Simulation summary

| formula | system | theory | remark | result |
|---|---|---|---|---|
| freestanding ZrO$_{2}$ membrane with (112) faces and 8 cation layers, derived from the tetragonal P42/nmc polymorph | top and bottom surfaces each with 3 additional O bonded as peroxide per 37 Å² in-plane cell, indices in the 3.6 × 3.6 × 5.2 Å basis | one-shot HSE06 on r2SCAN+rVV10 orbitals and geometries | this method missed its lab check; the k-mesh can miss a band edge | depth of the bulk valence band maximum below the average of the two surface vacuum levels 9.43 eV |
| Pca2_1 HfO$_{2}$ (111) slab in vacuum (5 cation layers) | c-axis polarization, 1 H$_{2}$O added to each side of the slab, in-plane cell area 45 Å² | r2SCAN+rVV10 | the same calculation in HSE06 missed its lab check; sensitive to the arrangement of H; the k-mesh can miss a band edge | ionization energy from the bulk VBM at the positive polar surface 6.30 eV; depth of the bulk valence band maximum below the vacuum level of the negative polar face 8.35 eV |
| Pca2_1 Hf$_{0.5}$Zr$_{0.5}$O$_{2}$ (011) slab in vacuum (8 cation layers) | polar along c, Hf and Zr ordered in alternate layers, positive face carrying 2 extra OH⁻ and negative face 2 extra H⁺ per 37 Å² | one-shot HSE06 on r2SCAN+rVV10 orbitals and geometries | this method missed its lab check; sensitive to the arrangement of H; the k-mesh can miss a band edge | ionization energy from the bulk VBM at the positive polar surface 6.86 eV; depth of the bulk valence band maximum below the vacuum level of the negative polar face 6.01 eV |